HfZrGe4Si2O16 [No. 12], -0.75% isotropic strain within the (001) plane by GGA-PBE (remark: doubtful: it includes the strain energy of another functional's geometry) => energy relative to the unstrained cell 4.874 meV/atom
Al2PAs [No. 115], strained +3% in shear between [100] and [001] by GFN1-xTB (tight binding) => energy relative to the unstrained cell 2.619 meV/atom, shear stress 1.300 GPa
NaMgBO3 [No. 15], [100] axis strained uniaxially by -1% by GGA-PBEsol => energy relative to the unstrained cell 0.625 meV/atom, uniaxial stress, positive in tension -1.961 GPa
ScInN2 [P3m1], +1.5% biaxial strain in the (0001) plane by GGA-PBE => energy relative to the unstrained cell 4.260 meV/atom, mean in-plane stress, positive in tension 2.849 GPa
orthorhombic LaTaO4, -3.6% isotropic strain within the (001) plane by MACE-MPA-0 (machine-learned potential) => energy relative to the unstrained cell 23.29 meV/atom, mean in-plane stress, positive in tension -6.949 GPa
HgS [No. 186], +2.25% isotropic strain within the (0001) plane by r²SCAN => energy relative to the unstrained cell 6.851 meV/atom, mean in-plane stress, positive in tension 1.986 GPa
cubic BaTiO3 [No. 221], [111] axis strained uniaxially by -1% by GGA-PBEsol => energy relative to the unstrained cell 1.276 meV/atom, uniaxial stress, positive in tension -3.140 GPa
Ga2PAs [Pmc21], +1.2% uniaxial strain along [010] by MACE-MPA-0 (machine-learned potential) => energy relative to the unstrained cell 1.027 meV/atom, uniaxial stress, positive in tension 1.232 GPa
CdInAlO4 [No. 160], under uniaxial strain of -1.5% in the [0001] direction, other dimensions fixed by MACE-MPA-0 (machine-learned potential) => energy relative to the unstrained cell 2.505 meV/atom, uniaxial stress, positive in tension -4.286 GPa
SiGe [No. 156], [1-100] axis strained uniaxially by -1% by DFT-LDA => energy relative to the unstrained cell 1.131 meV/atom, uniaxial stress, positive in tension -1.643 GPa
GeSc2Se2Te2 [No. 119], +2% isotropic strain within the (001) plane by PET-OMat-S (machine-learned potential) => energy relative to the unstrained cell 8.250 meV/atom, mean in-plane stress, positive in tension 2.358 GPa
ZrTi6PtSi8 [No. 6], [001] axis strained uniaxially by +2.25% by PET-OMat-S (machine-learned potential) => energy relative to the unstrained cell 2.526 meV/atom, uniaxial stress, positive in tension 2.324 GPa
Zr2GeSiS2 [No. 115], +1.6% isotropic strain within the (001) plane by GGA-PBEsol => energy relative to the unstrained cell 7.763 meV/atom, mean in-plane stress, positive in tension 4.506 GPa
PdNb2S6, sheet, +2.4% biaxial strain in its plane by PET-OMAD-S (machine-learned potential) => energy relative to the unstrained cell 11.64 meV/atom, mean in-plane stress, positive in tension 2.308 N/m
ZnSnO3 [No. 12], +0.8% isotropic strain within the (100) plane by GGA-PBE => energy relative to the unstrained cell 0.746 meV/atom, mean in-plane stress, positive in tension 1.314 GPa
Mo2Fe [No. 69], under uniaxial strain of +3% in the [001] direction, other dimensions fixed by PET-OMat-S (machine-learned potential) => energy relative to the unstrained cell 10.18 meV/atom, uniaxial stress, positive in tension 7.679 GPa
K2HgO2 [No. 139], -3% isotropic strain within the (110) plane by GGA-PBE => energy relative to the unstrained cell 12.20 meV/atom, mean in-plane stress, positive in tension -3.280 GPa
Nb3Mn8Al [No. 156], ε_biax = -3% in the (0001) plane, all other strains zero by PET-OMat-S (machine-learned potential) => energy relative to the unstrained cell 36.55 meV/atom, mean in-plane stress, positive in tension -16.58 GPa
Hf2CN [No. 166], ε_biax = +1% in the (0001) plane, all other strains zero by GGA-PBEsol (remark: doubtful) => energy relative to the unstrained cell 4.747 meV/atom
Ba3ZrTi2O9 [No. 25], ε_biax = +3.6% in the (001) plane, all other strains zero by GGA-PBE => energy relative to the unstrained cell 35.18 meV/atom, mean in-plane stress, positive in tension 10.51 GPa
ScAlN2 [No. 156], [11-20] axis strained uniaxially by -2.4% by PET-OMAD-S (machine-learned potential) => energy relative to the unstrained cell 4.123 meV/atom, uniaxial stress, positive in tension -4.497 GPa
cubic Si3N4, +0.8% isotropic strain within the (001) plane by GGA-PBEsol => energy relative to the unstrained cell 1.881 meV/atom, mean in-plane stress, positive in tension 4.574 GPa
murdochite-type Ni6MnO8 [No. 225], [110] axis strained uniaxially by -1.5% by MACE-MPA-0 (machine-learned potential) (remark: not the ground state) => energy relative to the unstrained cell 1.725 meV/atom, uniaxial stress, positive in tension -3.594 GPa
Mg4CePtAg2 [No. 166], [11-20] axis strained uniaxially by -1.5% by PET-OMat-S (machine-learned potential) => energy relative to the unstrained cell 0.775 meV/atom, uniaxial stress, positive in tension -0.720 GPa